According to r2SCAN+rVV10 with HSE06 band edges, Fm-3m Ir(100) on Pnma Sb2Se3(100) (remark: this method failed a lab check: a barrier's change between two metals on one substrate) has an electron barrier of 1.06 eV and a hole barrier of 0.28 eV.
At the r2SCAN meta-GGA level, the a-HfO₂/largely disordered IrSr interface (remark: a learned potential made the glass) shows a work function of the parted electrode of 2.688 eV and a unrelaxed work of separation of 3.186 J/m².
At the r2SCAN with HSE06 band edges level, the a-ZrO₂/largely disordered Au₃Al interface, with 4.5 O/nm² at the interface (remark: a learned potential made the glass; doubtful) shows a hole barrier of 2.95 eV.
At the r2SCAN meta-GGA level, largely disordered PdZr on amorphous Al2O3 with 7 O/nm² between them (remark: a learned potential made the glass) shows a work function of the parted electrode of 4.377 eV.
According to r2SCAN+rVV10, P63/mmc Tl(10-11) on R-3m RbSmS2(0001) (remark: this method failed a lab check: work of separation) has a work of separation of 0.21 J/m².
According to HSE06 hybrid DFT, AlInAs₂(001) [P4̄m2] [zincblende (100)] on CdSe(100) [F4̄3m], coincidence cell 4 (remark: not checked against measurements) has a valence offset (film less substrate) of 0.43 eV and a conduction offset (film less substrate) of 0.45 eV.
At the r2SCAN with hybrid band edges level, 4H-SiC with an a-Hf₀.₆Si₀.₄O₁.₇₁N₀.₁₉ overlayer (remark: a learned potential made the glass; this method failed a lab check: barrier for electrons) shows an electron barrier of 1.444 eV.
According to r2SCAN+rVV10, the Os(0001) [P6₃/mmc]/RuAl₂(001) [Fddd] interface has a shortest distance across of 2.69 Å and an interface dipole of 0.82 eV.